Computed values

Formula & Space group & Functional & Result & experiment \\
\hline
cubic MgIn3 & Pm-3m, no. 221 & r2SCAN+rVV10 & shear elastic modulus 12 GPa; elastic modulus (E) 33 GPa & - \\
tetragonal TlAg2Se2 & I4/mmm, no. 139 & r2SCAN & E_f -0.19 eV per atom & - \\
GdIn23As8Se24 & Cm & r2SCAN+rVV10 & theoretical density 5.35 g/cc; signed distance to the hull of all other phases (positive above) 48 meV per atom; cohesive energy 3.36 eV per atom & - \\
tetragonal calcium difluoride (CaF2) & P42/mnm, no. 136 & r2SCAN & bulk modulus B0 71 GPa & CaF2 (cubic, Fm-3m): bulk modulus 82.7 GPa (single crystal) \\